DFT results

When P21/c-phase Hf₀.₅Zr₀.₅O₂ doped with calcium (3.12% of cations), with oxygen vacancies on 1.56% of oxygen sites for charge compensation and on another 1.56% without compensation (stress-free, one quasi-random Zr16Hf15CaO62 cell) is calculated with r2SCAN (remark: not checked against measurements), the pseudocubic short-axis length is 5.143 Å, the second-longest pseudocubic lattice parameter is 5.203 Å and the longest pseudocubic lattice constant is 5.320 Å.

We ran rev-vdW-DF2 on r²SCAN+rVV10 geometries on the reaction Si-Si + H2O → Si-OH + H-Si of one molecule with one Si-Si bond in amorphous hydrogenated silicon-rich nitride (SiN:H) with 13 atomic percent hydrogen (simulation cell Si₅₂N₅₆H₁₆) (at one 2.58 Å bond picked as typical, with the attacked Si bonded to 3 N and 1 Si, and the leaving Si to 3 N and 1 Si at angles of 100°, 117° and 123° to the bond) (remark: the same calculation in r2SCAN+rVV10 missed its lab check on reaction energies; the glass is a bond-switching model; other bonds change too) and found that its ΔE_r with respect to the isolated gas molecule and the empty glass host (exothermic if < 0) is 0.33 eV.

When wurtzite AlN alloyed with Mg and Zr at 16.7% and 16.7% of the cation sites, respectively (stress-free, one quasi-random Al32Mg8Zr8N48 cell, uniform polarization reversal through the layered hexagonal structure) is calculated with LDA (remark: the same calculation in r2SCAN+rVV10 missed its lab check; real films switch at far lower fields), the homogeneous-switching coercive field from the path's steepest slope, forward is 12.1 MV/cm and the intrinsic coercive field from the maximum slope of the switching path, backward is 11.6 MV/cm.

When the reaction chain-C6* → CCCCC* + C* on Al/Co-terminated CoAl(110) (chain-C6: a chain of bare carbon atoms) is calculated with rev-vdW-DF2 (remark: not checked against measurements), the surface reaction energy ΔE, each adsorbate in its own cell is 0.06 eV.

When the gas-phase ion-pair formation e⁻ + GaCl3(AsH3) → GaCl2(AsH3)⁺ + Cl⁻ + e⁻ is calculated with PBE0-D3(BJ)//ωB97X-D3(BJ) (remark: not checked against measurements), the thermochemical threshold at 0 K is 7.50 eV.

When the gas-phase EI fragmentation pathway IrBr(CO)₃ + e⁻ → Ir(CO)₃ + Br⁺ + 2e⁻ is calculated with PBE0-D3(BJ)//ωB97X-D3(BJ) (remark: not checked against measurements), the thermochemical threshold at 0 K is 15.22 eV.

We ran HSE06 on r²SCAN geometries on InAs (F-43m) with 6.25% of the In atoms replaced by Zn (1.1×10²¹ cm⁻³) (periodic array of neutral dopants, at the undoped r2SCAN+rVV10 lattice, no spin-orbit coupling) (remark: not checked against measurements) and found that its relative band velocity at E_F (doped/undoped, with the dopant-array band-folding correction) is 1, its unfolded-band spectral weight at k_F is 96 %, its fraction of the band's weight on zinc at the Fermi surface is 2.5 % and its projected weight of the undoped band on the atom to be replaced, at the Fermi surface is 1.7 %.

When the reaction O-[C3H9Si]* + MoO2Cl2 → O-MoOCl2(O[C3H9Si])* at a full inhibitor layer of (dimethylamino)trimethylsilane (bound by SiMe3(NMe2) + H* → SiC3H9* + C2H7N; 3.9 per nm²), less one molecule per cell, on amorphous Ta2O5 with 4.7 OH per nm² (1.27 nm² cell, gas at 10 Pa) is calculated with transition-state theory on rev-vdW-DF2//r²SCAN+rVV10 (remark: not checked against measurements; one patch of a glass that a learned potential made; the product can fall back, so it assumes a further step that takes 1 s; the slab has a lower form; with estimated vibrations), the base-10 logarithm of the per-site net rate in s⁻¹ at 250 °C, assuming no competing reactions is -13.2, the base-10 logarithm of the per-site net rate in s⁻¹ at 400 °C, assuming no competing reactions is -11.6 and the base-10 logarithm of the per-site net rate in s⁻¹ at 550 °C, assuming no competing reactions is -11.9.

When V-O bond breaking by H₂O₂(aq), without O-O scission, in V₂O₅ modeled as a VO(OH)₂-OVO(OH)₂ cluster (3 further explicit waters, etchant at 1 mol/L, a path on which the metal first binds the new group) is calculated with r²SCAN-D4/SMD//B3LYP-D4 (remark: this method missed its lab check; the metal has fewer neighbors than in many solids, so may react far more easily than its film; the metal may hold too few waters; ωB97M-V's barriers on metals are below measured ones; forms with a further bridge, which can be much lower, were left out), the Gibbs free energy of activation ΔG‡ at 25 °C for the greatest climb from the reactants or any previously reached minimum is 56.8 kJ mol⁻¹ and the log10 of the Eyring rate constant per bond (s⁻¹) at 25 °C and 1 M etchant is 2.9.

When Li₂CuSn (F4̄3m) (r2SCAN structure) is calculated with LAK, the average carrier speed at the Fermi level is 10.8 ×10⁵ m/s.

When SiH2(NHtBu)2 adsorbed on Si(100)-(2×1), with one F on each dimer atom (coverage 0.42 per nm², intact) is calculated with r²SCAN+rVV10 (remark: not checked against measurements), the binding energy to the surface (negative if bound) is -0.63 eV.

We ran PBEsol ΔSCF on r²SCAN+rVV10 geometries on an N atom (in N2; bonded to N, and to 3 W of the surface; one of 2 alike) of reacted N2O (split into N2 (on W) and O (on W)) on clean W(110) surface (coverage 0.88 per nm²) (remark: its lab check passed, but had no case like this; other products may be lower) and found that its N 1s binding energy (referenced to the Fermi level, calibrated to one measured line) is 398.69 eV.

We ran TASK on r²SCAN geometries on Ge-doped GaN (P63mc, 1.39% of Ga sites substituted, 6.1×10²⁰ cm⁻³) (periodic array of neutral dopants, at the undoped r2SCAN lattice, no spin-orbit coupling) (remark: not checked against measurements) and found that its rms electron–defect scattering matrix element of the dopant multiplied by supercell volume Ω, for q = 0.40 Å⁻¹ at 0.65 eV from the conduction band edge is 120 eV Å³.

We ran ωB97M-V//ωB97X-D3(BJ) on the gas-phase fragmentation of InCl₂⁺ to Cl⁺ and neutral InCl (remark: not checked against measurements) and found that its energy of dissociation at 0 K is 6.77 eV.

When the reaction Mg* + Cl* + CH3OH(g) → Mg(OCH3)* + HCl(g) at a top Mg atom (originally bonded to 5 Cl) on MgCl2(10-14) (1.56 nm² cell) is calculated with rev-vdW-DF2//r²SCAN+rVV10 (remark: not checked against measurements), the ligand uptake energy (negative = exothermic) is 0.17 eV.

We ran LDA on wurtzite GaN alloyed with Ca and Ti at 16.7% and 16.7% of the cation sites, respectively ((0001) film at +2% biaxial strain, one quasi-random Ga32Ca8Ti8N48 cell) (remark: the same calculation in r2SCAN+rVV10 missed its lab check) and found that its high-frequency dielectric constant perpendicular to the c axis is 6.63 and its optical dielectric constant along the c-axis is 6.74.

When a struck Al lattice atom in alumina (Al₂O₃) (corundum structure, bonded to 6 O, 190-atom cell at 0 K, kicked along [1 -0.1 -0.9 0.02], 42° from pointing at a bonded neighbour, on a line that passes 0.5 Å from the Al atom 2.8 Å ahead) is calculated with r²SCAN molecular dynamics (remark: this method missed its lab check in oxides), the displacement threshold energy E_d for creating a stable defect of any kind is 84.8 eV and the E_d (Frenkel defect, not necessarily of the primary knock-on atom) is 84.8 eV.

We ran rev-vdW-DF2 on the band of the O-H stretch of hydrogen-bonded OH bonded to two Hf (2 modes per cell) at the reacting site before the step O-H* + HfBr4 → O-HfBr3* + HBr on hydroxylated monoclinic HfO2(-111), with 2.3 terminal OH and 2.3 bridging OH per nm² (1.3 nm² cell) (remark: such values missed their lab check in r2SCAN+rVV10) and found that its intensity-weighted ⟨ν̃_harm⟩ is 2947 cm⁻¹.

We ran r²SCAN+rVV10 on the etch step (*O)2SiF2 + CF4(g) → (*O)SiF3 + *OCF3 (CF4 breaking the Si-O back bond; once the site has reacted with 1 HF) on amorphous SiO2 with 4.1 OH per nm² (at the Si that starts bonded to F at 1.57, F at 1.58, O at 1.60 and O at 1.61 Å, whose 1.61 Å bond breaks, 1.45 nm² cell) (remark: one patch of a glass that a learned potential made; one site of one small amorphous model; the surface is metastable, as it has a lower form) and found that its energy of the highest occupied state of the initial slab, referenced to vacuum is -8.03 eV, its pre-reaction lowest unoccupied energy level of the slab with respect to vacuum is -1.70 eV and its change in outward dipole moment per cell from the initial surface to the transition state is 0.01 e Å.

We ran r²SCAN ΔSCF on an O atom (neighbours Zn at 1.96 Å (which has 4 O), Zn at 1.97 Å (4 O), Zn at 2.08 Å (4 O), Zn at 2.18 Å (3 O); 2.72 Å from the defect) at an O vacancy (charge 0; the missing O was bonded to 4 Zn; nearest metals Zn at 1.4 Å, Zn at 1.7 Å, Zn at 2.1 Å, Zn at 2.5 Å and Zn at 3.6 Å) in a-InZnO (In:Zn = 1:5) (remark: not checked against measurements; a learned potential made the glass) and found that its ΔBE(O 1s) relative to the O mean in the defect-free film is -0.07 eV.

When the reaction Ru(PhEt)(chd)* → Ru(cyclo[C(CHCH3)CHCHCHCHCH])(chd)* + H* on Ru(0001) (PhEt: ethylbenzene, chd: 1,3-cyclohexadiene) is calculated with RPBE//rev-vdW-DF2 (remark: the reactant is unbound in this method, so this means little), the E_TS − E_IS, with the adsorbed reactant as initial state is 0.45 eV.

We ran r²SCAN+rVV10//rev-vdW-DF2 on the reaction Hf(N(CH3)2)(NH2)* + H* → Hf(NH2)* + HN(CH3)2* on Hf/N-terminated HfN(100) (remark: this method puts whole depositions too far uphill; the program warned about an electronic state) and found that its surface reaction energy ΔE, each adsorbate in its own cell is 1.96 eV.

When SiBrI₂* → SiI₂* + Br* on C49 TiSi₂(021) (Si-terminated, a < c < b setting) is calculated with rev-vdW-DF2 (remark: the barrier may be far too high, as the path may not begin at the reactant's lowest pose; an earlier saddle may be higher), the TS Br···Si distance (bond cleavage) is 2.90 Å, the imaginary frequency of the transition state (magnitude, rigid slab) is 10 cm⁻¹, the q_Bader(ads) at the TS is -0.63 e and the E_ZPE(TS) − E_ZPE(IS) is -0.01 eV.

When an unsupported (100) nanosheet comprising 2 cationic layers of antipolar Pbca-ZrO₂ (indexed on a 10.1 × 5.3 × 5.1 Å cell, bare) is calculated with r²SCAN+rVV10 (remark: not checked against measurements), the avg. bond length of surface O (CN = 2) is 1.97 Å, the mean net Bader charge of surface O coordinated to 2 metal atoms is -1.21 e, the avg. bond length of surface O (CN = 4) is 2.20 Å and the mean net Bader charge of surface O coordinated to 4 metal atoms is -1.35 e.

When an R-type MoSe₂/WSe₂ heterobilayer (MoSe₂ on top) with AbA CaC stacking (sites lettered from the bottom, anions in capitals, strained to a common lattice, doped by two symmetric gates, carriers at 300 K, atoms held fixed, steps are vacuum above minus below, each extrapolated to the plane midway between the outermost atoms) is calculated with r²SCAN+rVV10 (remark: this method missed its lab check), the potential step at a hole density of 3×10¹³ cm⁻² is -61.4 mV, the potential step at a hole density of 1×10¹³ cm⁻² is -15.4 mV, the potential step at a hole density of 0.3×10¹³ cm⁻² is 3.9 mV, the built-in potential step without free carriers is 12.9 mV, the electrostatic potential jump at a sheet electron density of 0.3×10¹³ cm⁻² is -14.2 mV and the electrostatic potential jump at a sheet electron density of 1×10¹³ cm⁻² is -73.3 mV.

We ran optB88-vdW//rev-vdW-DF2 on the reaction Co(tmeda)* → Co* + tmeda* on Si-terminated CoSi2(111) precovered with 2.7 Co per nm² (1.12 nm² cell, tmeda: tetramethylethylenediamine) (remark: this method puts whole depositions too far uphill) and found that its surface reaction energy ΔE, each adsorbate in its own cell is 0.04 eV.

We ran harmonic transition-state theory on rev-vdW-DF2 on the loss of one F atom from adsorbed SiFCH₃ to the Ir(111) surface, leaving SiCH₃* and F* (remark: this method missed its lab check on barriers) and found that its log10 of the forward rate coefficient in s⁻¹ at 200 °C is 1.7, its log10 of the forward rate coefficient in s⁻¹ at 300 °C is 3.6, its log10 of the forward rate coefficient in s⁻¹ at 400 °C is 5.0 and its log₁₀(k_−1/s⁻¹), reverse step, per site with θ = 1 for each reacting adsorbate, T = 300 °C is 12.7.

We ran HSE06 on the V_O–Al_Ti pair in rutile (titanium dioxide) (charge +2, spin 1/2, about C1 symmetry, nucleus: Al with 5 O at 1.77 to 1.92 Å, part of the defect, 1.92 Å from the atom with the most spin) (remark: the isotropic part lacks core polarization) and found that its ²⁷Al principal hyperfine constant A_ii (smallest in magnitude) is -18.8 MHz, its principal ²⁷Al hyperfine coupling of second-largest magnitude is -22.1 MHz and its largest-magnitude principal value of the ²⁷Al hyperfine tensor is -22.6 MHz.

We ran scalar-relativistic Hartree-Fock on an isolated neutral Ca–As atom pair (lowest electronic state found, relative to the separate atoms) (remark: not checked against measurements) and found that its interatomic potential energy U(r) at r = 0.5 Å is 1216.1 eV, its interatomic potential energy U(r) at r = 0.6 Å is 671.3 eV, its interatomic potential energy U(r) at r = 0.7 Å is 408.3 eV, its interatomic potential energy U(r) at r = 0.8 Å is 265.8 eV, its interatomic potential energy U(r) at r = 0.9 Å is 178.1 eV and its interatomic potential energy U(r) at r = 1 Å is 119.6 eV.

When the gas-phase reaction Al(CH3CH(CH3)O)(CH3)2 + Si(OCH3)(OSiH3)3 → Al(OSi(OSiH3)3)(CH3)2 + CH3CH(CH3)OCH3 (second reactant: a molecular model of a methoxy group; surface modeled: silica) is calculated with PW6B95-D3(BJ)//ωB97X-D3(BJ) (remark: not checked against measurements; the new group bends back onto the metal, which a surface may not allow), the reaction enthalpy ΔH_r (298 K) is -51.4 kJ mol⁻¹.

When initially bare Au(100), after adsorbing 5.9 Br per nm² (1.34 nm² cell) is calculated with r²SCAN+rVV10, the initial mean Bader charge of surface Au later bonded to 1 added Br is -0.05 e, the mean Bader charge of surface Au bonded to 1 added Br, after modification is 0.11 e, the initial mean bond distance to back-bonded Au neighbours, intact bonds, for surface Au that takes up 1 added Br is 2.891 Å and the average length of the unbroken Au–Au back bonds after surface modification, for surface Au atoms with 1 added Br attached is 2.896 Å.

We ran RPBE on rescaled r²SCAN geometries on a freestanding [100]-oriented nanowire, 1.68 nm in diameter, of copper (Cu) (Fm3̄m) (69 atoms per repeat, 300 K, current along the wire) (remark: not checked against measurements; the k-mesh may miscount a channel) and found that its ballistic conductance at E − E_F = -0.2 eV is 25.1 G₀, its ballistic conductance at E − E_F = -0.1 eV is 25.9 G₀, its ballistic conductance at E − E_F = +0.1 eV is 27.8 G₀ and its ballistic conductance at E − E_F = +0.2 eV is 27.4 G₀.